DFT results

We ran SevenNet-l3i5 (machine-learned potential) on Ga1 Ir1 O4 (space group #109) and found that its elastic stiffness constant C44 is 91.65 GPa, its νH is 0.330, its longitudinal sound velocity vl (polycrystalline) is 6.181 km/s, its vt (polycrystal) is 3.111 km/s and its elastic Debye temperature θD is 470.9 K.
We ran r²SCAN on Mg1 Se1 Te1 Zn1 (space group #9) and found that its volume is 27.6 Å³ per atom.
When Hg1 Pt1 Ti1 (space group #129) ([100], [001] shear strain component = +2.4%) is calculated with r²SCAN+SOC, the N(E) within ~0.2 eV of EF is 0.779 states/eV per atom, the E(ε) − E(0) is 1.019 meV atom⁻¹ and the τ is 0.825 GPa.
We ran rVV10 on SnBi4S7 (space group P-3m1) (-2.4% uniaxial strain along [11-20]) and found that its volume is 26.4 Å³ per atom.